Simulation summary

| compound | space group | functional | result |
|---|---|---|---|
| 1T-NbS₂ | - | r2SCAN+rVV10 | principal component of the electric field gradient at the niobium site -7.18 ×10²¹ V/m²; Nb-site field-gradient asymmetry parameter 0.00; unsigned quadrupole coupling constant (QCC) of Nb 55.5 MHz; highest nuclear quadrupole resonance frequency of niobium 9.26 MHz; principal component of the electric field gradient at the sulfur site -1.39 ×10²¹ V/m²; S-site field-gradient asymmetry parameter 0.00 |
| HfTiN | Pmn21 | r²SCAN | principal component of the electric field gradient at the hafnium site 21.4 ×10²¹ V/m²; Hf-site field-gradient asymmetry parameter 0.28; unsigned quadrupole coupling constant (QCC) of Hf 1747 MHz; highest nuclear quadrupole resonance frequency of hafnium 371 MHz; principal component of the electric field gradient at the titanium site 4.52 ×10²¹ V/m²; Ti-site field-gradient asymmetry parameter 0.79 |
| MnAlP | Pnma | r²SCAN | principal component of the electric field gradient at the manganese site -3.33 ×10²¹ V/m²; Mn-site field-gradient asymmetry parameter 0.87; unsigned quadrupole coupling constant (QCC) of Mn 26.5 MHz; highest nuclear quadrupole resonance frequency of manganese 7.17 MHz; principal component of the electric field gradient at the aluminum site -0.90 ×10²¹ V/m²; Al-site field-gradient asymmetry parameter 0.88 |
| SrAg₂InF₈ | P1̄, no. 2 | r²SCAN | principal component of the electric field gradient at the silver site -8.92 ×10²¹ V/m²; Ag-site field-gradient asymmetry parameter 0.99; principal component of the electric field gradient at the strontium site 3.02 ×10²¹ V/m²; Sr-site field-gradient asymmetry parameter 0.67; unsigned quadrupole coupling constant (QCC) of Sr 22.2 MHz; highest nuclear quadrupole resonance frequency of strontium 3.57 MHz |
| Cu₃Co₃S₈ | R3̄m, no. 166 | r²SCAN | principal component of the electric field gradient at the cobalt site -2.35 ×10²¹ V/m²; Co-site field-gradient asymmetry parameter 0.53; unsigned quadrupole coupling constant (QCC) of Co 23.8 MHz; highest nuclear quadrupole resonance frequency of cobalt 4.96 MHz |
| YPtGa₆ | P4/mmm, no. 123 | r²SCAN | principal component of the electric field gradient at the yttrium site 4.08 ×10²¹ V/m²; Y-site field-gradient asymmetry parameter 0.00 |
| C7H11NO5 | P-1 | r2SCAN+rVV10 | principal component of the electric field gradient at the nitrogen site -1.84 ×10²¹ V/m²; N-site field-gradient asymmetry parameter 0.18; unsigned quadrupole coupling constant (QCC) of N 0.909 MHz; highest nuclear quadrupole resonance frequency of nitrogen 0.722 MHz |
| delafossite CuFeO2 | R-3m | r2SCAN+U | principal component of the electric field gradient at the copper site -8.27 ×10²¹ V/m²; Cu-site field-gradient asymmetry parameter 0.01; unsigned quadrupole coupling constant (QCC) of Cu 44.0 MHz; highest nuclear quadrupole resonance frequency of copper 22.0 MHz; principal component of the electric field gradient at the iron site 3.21 ×10²¹ V/m²; Fe-site field-gradient asymmetry parameter 0.01 |
| Na2Ta2SeS3 | P3m1 | r²SCAN | principal component of the electric field gradient at the selenium site 0.66 ×10²¹ V/m²; Se-site field-gradient asymmetry parameter 0.00 |
| BaInAl | C2/m, no. 12 | r²SCAN | principal component of the electric field gradient at the barium site 7.48 ×10²¹ V/m²; Ba-site field-gradient asymmetry parameter 0.33; unsigned quadrupole coupling constant (QCC) of Ba 42.7 MHz; highest nuclear quadrupole resonance frequency of barium 21.7 MHz; principal component of the electric field gradient at the indium site 2.60 ×10²¹ V/m²; In-site field-gradient asymmetry parameter 0.82 |
| Y2Zr2O5Se2 | I4/mmm | r²SCAN | principal component of the electric field gradient at the selenium site -0.25 ×10²¹ V/m²; Se-site field-gradient asymmetry parameter 0.00 |
| Mn₆FeRu | Cmmm, no. 65 | r²SCAN | principal component of the electric field gradient at the iron site -7.16 ×10²¹ V/m²; Fe-site field-gradient asymmetry parameter 0.02; principal component of the electric field gradient at the ruthenium site -0.33 ×10²¹ V/m²; Ru-site field-gradient asymmetry parameter 0.75; unsigned quadrupole coupling constant (QCC) of Ru 3.67 MHz; highest nuclear quadrupole resonance frequency of ruthenium 1.01 MHz |
| RbKAs₂P | Fmmm, no. 69 | r2SCAN+rVV10 | principal component of the electric field gradient at the rubidium site 3.45 ×10²¹ V/m²; Rb-site field-gradient asymmetry parameter 0.55; unsigned quadrupole coupling constant (QCC) of Rb 11.1 MHz; highest nuclear quadrupole resonance frequency of rubidium 5.85 MHz; principal component of the electric field gradient at the potassium site 1.13 ×10²¹ V/m²; K-site field-gradient asymmetry parameter 0.04 |
| Zr2Ir2Ga | Immm | r²SCAN | principal component of the electric field gradient at the zirconium site -3.66 ×10²¹ V/m²; Zr-site field-gradient asymmetry parameter 0.14; unsigned quadrupole coupling constant (QCC) of Zr 15.6 MHz; highest nuclear quadrupole resonance frequency of zirconium 4.65 MHz; principal component of the electric field gradient at the gallium site 13.7 ×10²¹ V/m²; Ga-site field-gradient asymmetry parameter 0.70 |
| BaCa₂MgSi₂O₈ | P3̄, no. 147 | r²SCAN | principal component of the electric field gradient at the barium site -11.7 ×10²¹ V/m²; Ba-site field-gradient asymmetry parameter 0.00; unsigned quadrupole coupling constant (QCC) of Ba 66.5 MHz; highest nuclear quadrupole resonance frequency of barium 33.3 MHz; principal component of the electric field gradient at the calcium site -0.99 ×10²¹ V/m²; Ca-site field-gradient asymmetry parameter 0.00 |
| Ca₃NiAl₃Ge₂ | P6̄2m, no. 189 | r²SCAN | principal component of the electric field gradient at the calcium site -0.77 ×10²¹ V/m²; Ca-site field-gradient asymmetry parameter 0.30; unsigned quadrupole coupling constant (QCC) of Ca 0.760 MHz; highest nuclear quadrupole resonance frequency of calcium 0.161 MHz; principal component of the electric field gradient at the nickel site 3.23 ×10²¹ V/m²; Ni-site field-gradient asymmetry parameter 0.00 |
| SrCu₂O₃ | Cmmm, no. 65 | r²SCAN | principal component of the electric field gradient at the strontium site -4.66 ×10²¹ V/m²; Sr-site field-gradient asymmetry parameter 0.00; unsigned quadrupole coupling constant (QCC) of Sr 34.4 MHz; highest nuclear quadrupole resonance frequency of strontium 5.73 MHz; principal component of the electric field gradient at the copper site 2.54 ×10²¹ V/m²; Cu-site field-gradient asymmetry parameter 0.60 |
| K₃Cu₃Nb₂Se₈ | C2/c, no. 15 | r2SCAN+rVV10 | principal component of the electric field gradient at the niobium site -3.39 ×10²¹ V/m²; Nb-site field-gradient asymmetry parameter 0.97; unsigned quadrupole coupling constant (QCC) of Nb 26.2 MHz; highest nuclear quadrupole resonance frequency of niobium 4.02 MHz |
| NaY(CO₃)F₂ | Pnma, no. 62 | r²SCAN | principal component of the electric field gradient at the carbon site 2.87 ×10²¹ V/m²; C-site field-gradient asymmetry parameter 0.15; principal component of the electric field gradient at the fluorine site 2.00 ×10²¹ V/m²; F-site field-gradient asymmetry parameter 0.75 |
| Y₂CoGeO₆ | P2₁/c, no. 14 | r2SCAN+U | principal component of the electric field gradient at the germanium site 2.06 ×10²¹ V/m²; Ge-site field-gradient asymmetry parameter 0.48; unsigned quadrupole coupling constant (QCC) of Ge 9.78 MHz; highest nuclear quadrupole resonance frequency of germanium 1.60 MHz |
| Rb₄CuZn₃F₁₂ | I4/mmm, no. 139 | r2SCAN+U | principal component of the electric field gradient at the rubidium site 0.49 ×10²¹ V/m²; Rb-site field-gradient asymmetry parameter 0.59; unsigned quadrupole coupling constant (QCC) of Rb 1.58 MHz; highest nuclear quadrupole resonance frequency of rubidium 0.835 MHz; principal component of the electric field gradient at the copper site 29.0 ×10²¹ V/m²; Cu-site field-gradient asymmetry parameter 0.00 |
| C10H4F2 | P21/c | r2SCAN+rVV10 | principal component of the electric field gradient at the fluorine site 27.8 ×10²¹ V/m²; F-site field-gradient asymmetry parameter 0.18 |
| RbKMnS₃ | P1̄, no. 2 | r2SCAN+rVV10 | principal component of the electric field gradient at the rubidium site 3.06 ×10²¹ V/m²; Rb-site field-gradient asymmetry parameter 0.10; unsigned quadrupole coupling constant (QCC) of Rb 9.89 MHz; highest nuclear quadrupole resonance frequency of rubidium 4.95 MHz; principal component of the electric field gradient at the potassium site 1.18 ×10²¹ V/m²; K-site field-gradient asymmetry parameter 0.98 |
| Cu₃In₂GaSe₆ | C2, no. 5 | r²SCAN | principal component of the electric field gradient at the gallium site 0.30 ×10²¹ V/m²; Ga-site field-gradient asymmetry parameter 0.67; unsigned quadrupole coupling constant (QCC) of Ga 1.25 MHz; highest nuclear quadrupole resonance frequency of gallium 0.669 MHz |